## BaNb7O9 in P4/mmm
hybrid DFT (HSE06) results
N(E) within ~0.4 eV of EF: 0.153 states/eV per atom

## Zr2ZnAl(010) slab in Amm2, orthorhombic, 8.4-Å-thick slab
DFT (PBEsol) results
surface formation energy: 1.9 J/m²